DFT results

Formula  Symmetry  Functional  Mean interatomic distance between lead and its 12 nearest neighbouring atoms [Å]
BaPbTi2O6  Imm2  GGA-PBE  2.887